Calculated properties

r²SCAN+rVV10 gives the reaction SiHCl3(g) → SiCl3* + H* (dissociative adsorption; SiCl3 goes to the Sn atom and H to the Ge atom) at neighbouring atoms of two dimers in one row (bare Ge and bare Sn) on 2×1-reconstructed clean Ge(001) (2.56 nm² cell) a d(Si–Sn) at the TS (bond formed) of 2.82 angstrom, a d(H–Ge) at the TS (bond formed) of 1.79 angstrom, a d(Si–H) at the TS (bond cleaved) of 1.71 angstrom and a lower-bound estimate of the transition structure's imaginary frequency of 55 cm⁻¹.